Simulation summary

We ran r2SCAN on HSE06 geometries on Mg on Hf's site next to Y on Hf's site in monoclinic HfO2 in P21/c (charge 0, spin 1/2, about C1 symmetry, nucleus: O with 3 Hf at 2.06 to 2.12 Å, 2.56 Å from the atom with the most spin) and found that its ¹⁷O NQCC is -0.86 MHz and its atomic spin population (Voronoi partitioning) is 0.062 electrons.